Simulation summary

Formula; Symmetry; Functional; ρ [g/cm³]; Energy above the convex hull of competing phases [meV/atom]; E_coh per atom [eV per atom]; D(EF) [per eV per atom]
RhGa3; Cmcm; r²SCAN; 8.31; -5; 3.94; 0.30